First-principles data

| crystal | case | method | remark | electron barrier (interface that the polarization points away from) [eV] | electron barrier (interface that the polarization points toward) [eV] | hole barrier (interface that the polarization points away from) [eV] | hole barrier (interface that the polarization points toward) [eV] |
|---|---|---|---|---|---|---|---|
| a shorted capacitor of wurtzite Al0.67Sc0.33N (0001) between Mo(110) electrodes | 8 cation planes thick, ordered alloy with zigzag chains of the rarer cation, bcc Mo strained to fit the film, single domain, with Ga in place of all the outermost cations at its top interface, polarized away from the top interface | LDA on r2SCAN+rVV10 geometries | the same calculation in HSE06 missed its lab check; an interface reacted | 0.41 | 1.18 | 2.50 | 1.74 |